Computed values

Q: What does r2SCAN give for a (101)-oriented surface of Mg3Pt17Ga4 (No. 89)?
A: The surface energy is 1.8 J/m2.